Calculations on CH₃CH* → CH₃* + CH* on Ni-terminated δ-Ni₂Si(100) (b < a < c) with optB88-vdW//rev-vdW-DF2 (remark: the same calculation in rev-vdW-DF2 missed its lab check) yield a forward activation barrier from the adsorbed reactant of 1.30 eV.